compound & symmetry & case & theory & result \\
\hline
ClEu2H3 & P-3m1, No. 164 & - & DFT (r2SCAN) & theoretical band gap 0.2 eV \\
LaMnSbO6 & P312 & at 6 GPa & DFT-PBEsol & net magnetic moment μ 0.3 μB/atom \\